Computed values

| compound | space group | case | theory | remark | calculated band gap [eV] |
|---|---|---|---|---|---|
| Nb3TaSe6 | Pm, monoclinic | - | r2SCAN meta-GGA | - | 0.00 |
| CoRu3 | Immm, orthorhombic | - | TPSS | - | 0.00 |
| Bi2FeSe4 | - | nanosheet | WC | - | 0.00 |
| Ge4STeSe2 | Pm, monoclinic | -0.5% biaxial strain in the (001) plane | rVV10 | doubtful: the k-points may have missed a band edge, or a crossing of bands | 0.72 |